ScInO3 (space group R-3)
functional: PBEsol
remark: doubtful: it includes the strain energy of another functional's geometry
formation energy: -2.63 eV/atom